Simulation summary

Formula	Space group	Case	Theory	Remark	Result
ordered W0.75Mo0.25S2	P-6m2, no. 187	neutral point defect Mo_{i}, 48-atom host supercell, chemical potentials taken from the elemental phases	PET-OMat-S+D3(BJ) (machine-learned potential)	-	E_f 1.95 eV
HfCoNiSi2	I-4m2	(100) surface, 5.6 Å film	DFT-PBE	-	WF 4.57 eV
CoSi	-	slab model of the (001) surface, ≈9 Å thick, Co → Pd substitution at the outermost Co sites	DFT (LDA)	-	Fermi-level density of states 0.352 states/eV per atom
ZrSiN2F2	Fdd2, no. 43	(010) surface, 9.8 Å thick film	HSE06@PBE	-	theoretical direct gap Eg,dir 4.229 eV
Na4SiGeS5O	Cm, no. 8	-	PBEsol+D3(BJ)	doubtful: it includes the strain energy of another functional's geometry	ΔH_mix relative to Na4SiGeO6 (Cm) and Na4SiGeS6 (Cm) -3.006 meV per atom
RuGe	Pm-3m, no. 221	-	DFT-r2SCAN	-	atomic volume 13.6 Å^3/atom
ZrBr3	P63/mcm, no. 193	neutral point defect v_{Zr}, 24-atom supercell, Zr-rich conditions	DFT (LDA)	-	E_f 1.81 eV
HfMoN2O2	C2/m, no. 12	(001) surface, 13.0 Å thick film	SevenNet-l3i5 (machine-learned potential)	-	E_surf 0.61 J/m2
GeHfO4	Cmmm, no. 65	(100) surface, 13.1 Å thick film	DFT-PBE	-	mean distance to the closest neighbouring atom 1.916 Å; film thickness (nucleus to nucleus) 12.68 Å; minimum interatomic distance 1.792 Å
IrCo3	P-6m2	neutral Co vacancy (next to 12 Co), 36-atom cell	DFT-r2SCAN	-	D(E) averaged from about 0.4 eV below to about 0.4 eV above EF 0.866 states/eV per atom; degree of spin polarisation around EF -42.66 %; net magnetic moment of the simulation cell (spin only) 52.57 μ_B; maximum spin magnetic moment on a single atom 2.051 μ_B
Ti3NbB4	Pm, no. 6	neutral point defect Nb_{Ti} (site 2 of 3), -2.4% biaxial strain in the (010) plane of the ordered structure, 32-atom supercell, referenced to the pure elements	PET-OMAD-S (machine-learned potential)	-	E_f -0.03 eV
SnCuO2	Cm, no. 8	two-dimensional structure, 2L	PBE+rVV10L	doubtful: it includes the strain energy of another functional's geometry	energy of cleavage 0.42 J/m2
CoZnTe2	R3m, no. 160	-	DFT-PBEsol	-	theoretical VBM–CBM gap 0.00 eV
ordered MgSn0.5Ge0.5N2	Pc, no. 7	point defect C_{N} (site 4 of 4), dopant: C, 12.5%	DFT-r2SCAN	-	net magnetic moment of the simulation cell (spin only) 1 μ_B; maximum spin magnetic moment on a single atom 0.375 μ_B
ordered Hf0.5Zr0.5Si	-	slab model of the (100) surface, ca. 11 Å thick, in the ordered crystal's own setting, outermost Zr sites occupied by Nb	DFT-PBEsol	-	WF 4.12 eV
ordered Sn0.75Ge0.25Te	R3m, no. 160	neutral point defect v_{Ge}, 32-site supercell	DFT-PBEsol	-	mean outward relaxation of the nearest neighbours around the defect 0.262 Å; greatest distance moved by any host atom 0.263 Å